Simulation summary

orthorhombic intermetallic Sc₂ZnAl [Pmma, No. 51] by r2SCAN => e-ph coupling constant 0.311, electron mean free path at room temperature 5.779 nm
Al3PSb2 [I-4m2] by HSE06 => calculated bandgap energy 1.51 eV